First-principles data

Crystal	Symmetry	Case	Functional	Result
trigonal BaOs2O6 (barium osmium oxide)	P-31m	no spin	DFT-r2SCAN	volume 15 Å³ per atom
orthorhombic Ba2CoPtO6 (barium cobalt platinum oxide)	Amm2	-	r2SCAN+U	calculated band gap 0.0 eV